[SevenNet-0 (machine-learned potential)] LuScAg4O8 (I-4): G_H = 42.72 GPa, polycrystalline Young's modulus (Hill) = 115.3 GPa, highest phonon frequency at q = 0 for the cell used in the calculation = 560.5 cm-1, ΔH_mix relative to ScAg2O4 (I41/a) and LuAg2O4 (I41/a) = 1.111 meV/atom, ν_H = 0.349, polycrystalline longitudinal sound velocity = 4.892 km/s